{"formula": "Ba2SrWO6", "sg": "C2/m", "case": "+0.75% biaxial strain in the (010) plane", "xc": "DFT-HSE06", "volume per atom [Å^3/atom]": 16.0}